Q: What does PBEsol on HSE06 geometries give for a W-for-Hf substitution paired with a native O interstitial in baddeleyite-type HfO2 (charge -1, spin 1/2, about C1 symmetry, nucleus: W with 8 O at 1.96 to 2.33 Å, part of the defect and with the most spin) (remark: transition-metal guests' couplings missed their lab check; much of the isotropic part may be the PAW potential's error; the PAW potential made test molecules' isotropic parts too large; the orbital term is left out, and may be large; the isotropic part lacks core polarization)?
A: The isotropic hyperfine parameter a for ¹⁸³W is -102 MHz.

Q: What does DFT-HSE06 give for W on Hf's site next to interstitial H in HfZrO4 [Pc] (polar orthorhombic phase, Hf and Zr in alternate (001) planes, charge 0, spin 1/2, about C1 symmetry, nucleus: W with 1 H at 1.65 Å and 7 O at 2.05 to 2.22 Å, part of the defect and with the most spin) (remark: transition-metal guests' couplings missed their lab check; much of the isotropic part may be the PAW potential's error; the PAW potential made test molecules' isotropic parts too large; the orbital term is left out, and may be large; the isotropic part lacks core polarization; in a test radical the isotropic part was over 25% off the all-electron value)?
A: The isotropic hyperfine parameter a for ¹⁸³W is -215 MHz.